DFT (PBE) run on yttrium gallium nitride YGa₃N₄ in Pm, #6 finished: average Y-site bond length (4 nearest neighbors) = 2.212 Å